- zircon-type bismuth orthovanadate: HSE06 with spin-orbit coupling HSE06 lowest direct band gap minus fundamental band gap, both including spin–orbit coupling 0.00 eV
- RbMoO2N (Cm, #8): HSE06 hybrid DFT theoretical lowest direct bandgap 2.57 eV
- Na2S2 (Cmce): r2SCAN meta-GGA E_f -0.96 eV/atom [experiment: Na2S2 (P-62m): formation enthalpy -397 kJ/mol (298 K)]
- RuAsP (Pmn21, #31): r2SCAN+rVV10 calculated density 7.35 g/cm³, formation energy with respect to competing phases 6 meV/atom, cohesive energy 5.01 eV/atom [experiment: RuAsP (loellingite, Pnnm): density 7.41 g/cm³ (298 K)]
- Li6BeO4 (Cmcm): an optimally tuned hybrid theoretical E_gap 8.85 eV
- Fe2CoRh intermetallic (Fm-3m, #225): DFT (PBE) E_f -0.02 eV/atom
- ScNbB3 (scandium niobium boride) (Cmcm, #63): r2SCAN meta-GGA E_f -0.87 eV/atom
- sodium triborate (Pnma, #62): r2SCAN+rVV10 magnetization M 0.00 μB/atom
- MgAlSi (magnesium aluminum silicide) (Pnma, #62): r2SCAN meta-GGA E_f -0.02 eV/atom
- Ti2O3S (C2): DFT (PBEsol) magnetization M 0.00 μB/atom
- ScMgRhPt intermetallic (F-43m, #216), pair: Pt Rh: a learned potential minimum ΔE_swap for one atom pair (MLIP energies and geometries, no DFT relaxation) 0.12 eV, MLIP energy of the most stable alternative ordering relative to the crystal (smallest cells, or any cell if clearly below the crystal, relaxed with the MLIP but not DFT) 2 meV/atom
- CsCu4P2 (cesium copper phosphide) (R-3m, #166): r2SCAN meta-GGA intermediate-to-minimum plasma frequency ratio 15.4
- Nb2MoTe2 (I4/mmm): vdW-DF-cx calculated density 8.28 g/cm³, density of states at the Fermi level 0.38 per eV per atom
- LiPb2Br5 (lithium lead bromide) (I4/mcm, #140): r2SCAN meta-GGA clamped-ion permittivity ε_∞ computed with the r2SCAN functional 4.28
- SrCd2Sn2 intermetallic (I4/mmm, #139), element: Sr: a learned potential, harmonic, on a structure that the potential relaxed and DFT didn't minimum optical mode frequency at Γ from a machine-learning force field (MLFF, imaginary modes negative) -49 cm^-1, ω_max(Γ) (MLIP, no LO-TO splitting) 180 cm^-1, phonon ω_min over cell-doubling q (ML potential, < 0 if imaginary) -32 cm^-1, MLIP minimum phonon frequency ω_min (negative if imaginary, otherwise 0) -49 cm^-1, maximum phonon frequency (machine-learning potential) 180 cm^-1
- chalcopyrite lithium aluminum ditelluride: G0W0 with spin-orbit coupling theoretical E_gap 3.52 eV
- Cs3CuTeS9 (Cmce, #64): r2SCAN+rVV10 E_f -0.64 eV/atom
- NaPdH (sodium palladium hydride) (P4/mmm, #123): r2SCAN meta-GGA calculated density 5.80 g/cm³, formation energy with respect to competing phases 58 meV/atom, cohesive energy 2.72 eV/atom, density of states at the Fermi level 0.13 per eV per atom
- MgAg7 (R-3m): r2SCAN meta-GGA volume per atom 17.5 Å^3/atom
- Pb2(CO3)I2 (P4/mbm, #127): G0W0 with spin-orbit coupling theoretical E_gap 2.84 eV
- Ru2Ir7C (ruthenium iridium carbide) (P-3m1, #164): r2SCAN meta-GGA magnetization M 0.00 μB/atom
- BaGaSbO (Pmn21), no spin: r2SCAN meta-GGA calculated density 5.45 g/cm³, cohesive energy 4.16 eV/atom
- CaRuSi (calcium ruthenium silicide) (P4/nmm, #129): r2SCAN meta-GGA E_f -0.72 eV/atom
- Ba2Pd4Sb2S (P-3m1, #164), wavelength: 633, thickness: 10: PBEsol, from the optical spectrum Drude plasma energy ħω_p 3.41 eV